Simulation summary

When monoclinic KCa₂BiCl₈ in #10 is calculated with r2SCAN+rVV10, the quadrupole coupling size (Ca) is 1.09 MHz, the highest NQR line (Ca) is 0.213 MHz, the field gradient Vzz (Bi) is 14.7 ×10²¹ V/m², the field gradient's asymmetry (Bi) is 0.24, the quadrupole coupling size (Bi) is 150 MHz and the highest NQR line (Bi) is 24.9 MHz.
When tetragonal LaIn₂Ga in #123 is calculated with DFT-r2SCAN, the quadrupole coupling size (In) is 202 MHz, the highest NQR line (In) is 33.5 MHz, the field gradient Vzz (Ga) is 7.79 ×10²¹ V/m², the field gradient's asymmetry (Ga) is 0.00, the quadrupole coupling size (Ga) is 32.2 MHz and the highest NQR line (Ga) is 16.1 MHz.
When orthorhombic KSb(NO₃)F₃ in #61 is calculated with DFT-r2SCAN, the quadrupole coupling size (Sb) is 456 MHz, the highest NQR line (Sb) is 137 MHz, the field gradient Vzz (N) is 0.66 ×10²¹ V/m², the field gradient's asymmetry (N) is 0.48, the quadrupole coupling size (N) is 0.327 MHz and the highest NQR line (N) is 0.284 MHz.
When CeNiZn2 in Cmcm is calculated with DFT-r2SCAN, the quadrupole coupling size (Zn) is 5.56 MHz and the highest NQR line (Zn) is 1.58 MHz.
We ran r2SCAN+U+rVV10 on monoclinic NH₄Co(HCO₂)Cl₂ in #15 and found that its quadrupole coupling size (O) is 7.00 MHz, its highest NQR line (O) is 1.94 MHz, its field gradient Vzz (Cl) is -5.65 ×10²¹ V/m², its field gradient's asymmetry (Cl) is 0.13, its quadrupole coupling size (Cl) is 11.2 MHz and its highest NQR line (Cl) is 5.60 MHz.
When monoclinic K₂ScHCl₆ in #12 is calculated with r2SCAN+rVV10, the quadrupole coupling size (Sc) is 20.8 MHz, the highest NQR line (Sc) is 4.07 MHz, the field gradient Vzz (H) is 0.52 ×10²¹ V/m², the field gradient's asymmetry (H) is 0.15, the quadrupole coupling size (H) is 0.036 MHz and the highest NQR line (H) is 0.028 MHz.
When monoclinic Mg(NO₃)₂·2H₂O in #14 is calculated with r2SCAN+rVV10, the quadrupole coupling size (N) is 0.296 MHz and the highest NQR line (N) is 0.293 MHz.
When tetragonal LaMg₂AuIn in #107 is calculated with DFT-r2SCAN, the quadrupole coupling size (Mg) is 3.03 MHz, the highest NQR line (Mg) is 0.844 MHz, the field gradient Vzz (In) is 1.60 ×10²¹ V/m², the field gradient's asymmetry (In) is 0.00, the quadrupole coupling size (In) is 29.9 MHz and the highest NQR line (In) is 4.99 MHz.
We ran r2SCAN+rVV10 on BaCaAg2Bi2 in P-3m1 and found that its quadrupole coupling size (Bi) is 240 MHz and its highest NQR line (Bi) is 39.9 MHz.
When hexagonal TiVNi₆ in #187 is calculated with DFT-r2SCAN, the quadrupole coupling size (V) is 3.95 MHz and the highest NQR line (V) is 0.847 MHz.
We ran DFT-r2SCAN on rhombohedral CuZnS₂ in #160 and found that its quadrupole coupling size (Zn) is 2.41 MHz and its highest NQR line (Zn) is 0.723 MHz.
We ran DFT-r2SCAN on monoclinic Y₈PdZn₂ in #12 and found that its quadrupole coupling size (Zn) is 12.2 MHz and its highest NQR line (Zn) is 3.56 MHz.